Computed values

Crystal & Symmetry & Functional & Result \\
\hline
Au1 Mg3 Sn1 & Pmma, #51 & r2SCAN & Mg–Au nearest-neighbor distance 2.78 angstrom; Mg–Sn nearest-neighbor distance 3.11 angstrom \\
Au5 Sr5 Zn2 & C2/m, #12 & r2SCAN & Au–Zn nearest-neighbor distance 2.60 angstrom; nearest-neighbour spacing d(Au–Au) 2.99 angstrom; Sr–Au nearest-neighbor distance 3.22 angstrom; Sr–Zn nearest-neighbor distance 3.28 angstrom \\
Ag4 Sr2 Zn3 & Fmmm, #69 & r2SCAN & nearest-neighbour spacing d(Zn–Zn) 2.74 angstrom; Ag–Zn nearest-neighbor distance 2.76 angstrom; Sr–Ag nearest-neighbor distance 3.18 angstrom \\
Cs2SrZn3F12 & R-3m & r2SCAN & Zn–F nearest-neighbor distance 1.90 angstrom; Sr–F nearest-neighbor distance 2.46 angstrom; Cs–F nearest-neighbor distance 2.95 angstrom \\